DFT results

According to r2SCAN, Ti substituting for Mn in Zr2MnCu [P4/mmm] (1 in 8) has a DOS near E$_F$ (about ±0.4 eV) of 0.841 states/eV per atom, a spin polarization P close to the Fermi level of 2.30 %, a M$_{tot}$ per cell of 2.107 Bohr magnetons and a highest spin magnetic moment among all atomic sites of 1.450 Bohr magnetons.

At the PBEsol level, a neutral zirconium vacancy defect in Zr$_2$Ti$_3$C$_5$ [R$\bar{3}$m, no. 166] (40-atom cell) shows a DOS near E$_F$ (about ±0.4 eV) of 0.279 states/eV per atom.

At the HSE12s level, Y$_2$Pd$_2$Ga$_3$ [C2/m, no. 12] shows a DOS near E$_F$ (about ±0.4 eV) of 0.476 states/eV per atom.

According to HSE06, indium replacing niobium in NbRh [P4/mmm, no. 123] (12.5% In) has a DOS near E$_F$ (about ±0.4 eV) of 0.624 states/eV per atom.

At the r2SCAN+rVV10 level, W substituting for Ti (site 2 of 3) in Ti3TaGa2N2 [P3m1] (1 in 12) shows a DOS near E$_F$ (about ±0.4 eV) of 0.421 states/eV per atom.

According to HSE06, a neutral strontium vacancy defect in Sr$_2$Cu$_4$SnGe$_3$ [P$\bar{4}$m2, no. 115] (30-atom cell) has a DOS near E$_F$ (about ±0.4 eV) of 0.375 states/eV per atom.

According to r2SCAN, V$_{11}$Mo [Immm, no. 71] has a DOS near E$_F$ (about ±0.4 eV) of 1.478 states/eV per atom.

At the r2SCAN+SOC level, a neutral Ta-on-W antisite in HfTaW2Si2 [Fmm2] (36-atom cell) shows a DOS near E$_F$ (about ±0.4 eV) of 0.585 states/eV per atom.

At the HSE06 level, LaScAl$_2$ [Fm$\bar{3}$m, no. 225] shows a DOS near E$_F$ (about ±0.4 eV) of 0.340 states/eV per atom.

At the HSE06 level, a neutral Zn vacancy (site 1 of 3) in Ba4PdZn3 [Pmm2] (32-atom cell) shows a DOS near E$_F$ (about ±0.4 eV) of 0.732 states/eV per atom.

At the PBEsol level, rhenium replacing cobalt in PtCoO$_2$ [R$\bar{3}$m, no. 166] (1 in 7) (remark: doubtful) shows a DOS near E$_F$ (about ±0.4 eV) of 0.439 states/eV per atom, a spin polarization P close to the Fermi level of -6.96 % and a M$_{tot}$ per cell of 2.448 Bohr magnetons.

At the rMS-RPBEl level, antimony replacing phosphorus in Ga$_2$AlN$_2$P [P6$_3$mc, no. 186] (1 in 6) shows a DOS near E$_F$ (about ±0.4 eV) of 0.072 states/eV per atom.